Calculated properties

1. titanium (P6/mmm, #191): PBE+SOC mean density of states in a window of roughly ±0.2 eV centred on E$_F$ 0.917 states/eV per atom, mean Fermi velocity ⟨v$_F$⟩ 2.448 10⁵ m/s
2. WMoS$_3$Te (Imm2, #44), -1.5% biaxial strain parallel to (010): PBE+D3(BJ) cell parameter a 3.187 Å, b-axis lattice constant 25.82 Å, c-axis length 5.475 Å, volumetric mass density 7.426 g/cm^3, mean nearest-neighbour distance 2.446 Å, minimum distance from Mo to its nearest neighbors 2.396 Å
3. beta-tin(II) telluride: DFT-PBE longitudinal wave speed c$_L$ in a polycrystal 3.516 km s⁻¹, shear sound speed (polycrystalline) 2.093 km s⁻¹, Debye temperature Θ$_D$ from the average sound velocity 215.7 K; vs measured: longitudinal speed of sound = 3005 m/s, transverse speed of sound = 1750 m/s (ultrasonic pulse echo), Debye temperature = 132 K (cubic)
4. zinc-blende SnC (F-43m): HSE06@PBE calculated direct band gap 1.549 eV
5. Cs2SeBr6 (Fm-3m), -1.2% uniaxial strain along [111]: DFT-PBEsol mean atomic volume 34 Å³ per atom
6. ScHF2 (P4/mmm): DFT-PBEsol cell parameter a 4.002 Å, c-axis length 3.890 Å, volumetric mass density 2.238 g/cm^3, mean nearest-neighbour distance 1.973 Å
7. TiMoSe4 (P-6m2): DFT (LDA) (remark: doubtful: it includes the strain energy of another functional's geometry) enthalpy of formation -0.9 eV/atom
8. CoPdGe$_2$ (Pmn2$_1$, #31): DFT (LDA) mean density of states in a window of roughly ±0.2 eV centred on E$_F$ 0.382 states/eV per atom